Computed values

bare W(110), tetrakis(dimethylamido)hafnium adsorbed on a full inhibitor layer of p-toluidine (bound by toluidine → C7H8N* + ½ H2; 2.0 per nm²), less one molecule per cell,, 1.48 nm² cell by r2SCAN+rVV10 -> nearest-neighbour distance from the molecule's N to surface W 2.35 angstrom, nearest-neighbour distance from the molecule's Hf to surface W 3.16 angstrom, precursor Hf height above the top non-hydrogen atom of the undisturbed layer 0.8 angstrom, Bader net charge of the adsorbate -0.28 e